H on N's site in wurtzite AlN (P63mc) (neutral, H relaxed off the site, like an interstitial beside a vacancy) was studied in HSE06 (partly with r2SCAN force constants) + T-matrix (remark: not checked against measurements), where its lowest resonant phonon-scattering frequency (sharp or broad, from the scattering phase shifts) equals 4.7 THz.
Within PBEsol (partly with r2SCAN force constants) + T-matrix, Cd replacing C in 3C-SiC (F-43m, #216) (charge state +4) (remark: not checked against measurements; the defect's scattering is probably a little low; a charged defect's resonance can depend on the cell's size; from a small supercell, whose images affect the defect strongly) is found to have a lowest resonant phonon-scattering frequency (sharp or broad, from the scattering phase shifts) of 1.6 THz.